| compound | space group | theory | volume [Å³ per atom] |
|---|---|---|---|
| rhombohedral Ba-Ir-Cu-Ga compound Ba2IrCuGa6 | R-3m | r2SCAN meta-GGA | 22 |